DFT results

Formula & Symmetry & System & Functional & Remark & Result \\
\hline
Ir3Co & P-6m2 & Ni substituting for Ir (next to 12 Ir), 1 in 27 & DFT-PBEsol & - & density of states within about 0.4 eV of the Fermi level 1.172 states/eV per atom; spin polarisation near the Fermi level 1.24 %; net spin moment of the cell 17.18 μB; largest spin moment on one atom 1.674 μB \\
Sr2Pt3AuGe4 & P-4m2, No. 115 & neutral germanium vacancy (site 2 of 3), cell size N_atoms = 30 & DFT-PBEsol & - & density of states within about 0.4 eV of the Fermi level 0.453 states/eV per atom \\
BaMg2Ag4 & I4/mmm, No. 139 & tin substitutional on magnesium, 1-in-8 replacement & DFT-PBEsol & - & density of states within about 0.4 eV of the Fermi level 0.382 states/eV per atom \\
NbW3S3Se5 & Cm, No. 8 & neutral tungsten vacancy (site 1 of 3), cell size N_atoms = 24 & optB88-vdW & doubtful: the cell, or its vacuum, may be too small for this result & density of states within about 0.4 eV of the Fermi level 0.429 states/eV per atom \\
Ba4Mg3 & I4/mmm & Sr substituting for Ba (4-fold site), 1 in 20 & DFT-PBEsol & - & density of states within about 0.4 eV of the Fermi level 1.026 states/eV per atom \\
α-Ta2C & - & germanium substitutional on tantalum, 1-in-18 replacement & DFT-r2SCAN & - & density of states within about 0.4 eV of the Fermi level 0.245 states/eV per atom \\
Hf2TaSe3Te3 & P3m1 & neutral Se vacancy (site 2 of 3), 36-atom cell & rVV10 & - & density of states within about 0.4 eV of the Fermi level 0.504 states/eV per atom \\
Sr2CaPt8Pd & C2/m, No. 12 & - & AM05 & - & density of states within about 0.4 eV of the Fermi level 0.622 states/eV per atom \\
Ta3Nb4C2N5 & P3m1 & - & vdW-DF3-opt2 & - & density of states within about 0.4 eV of the Fermi level 0.374 states/eV per atom \\
CuCo2Ge2 & P2/c, No. 13 & nickel substitutional on cobalt (11-fold site), 1-in-12 replacement & DFT-r2SCAN & - & density of states within about 0.4 eV of the Fermi level 0.454 states/eV per atom; spin polarisation near the Fermi level -6.00 %; net spin moment of the cell 5.081 μB; largest spin moment on one atom 0.813 μB \\
BaSr2Y3Ag3In3 & Imm2, No. 44 & - & DFT-PBEsol & - & density of states within about 0.4 eV of the Fermi level 0.679 states/eV per atom; energy of mixing from SrYAgIn and BaYAgIn in the F-43m structure 3.195 meV/atom \\
Cu3Al4 & R-3m & Sn substituting for Al (next to 6 Al and 6 Cu), 6.25% Sn & DFT-r2SCAN & - & density of states within about 0.4 eV of the Fermi level 0.295 states/eV per atom \\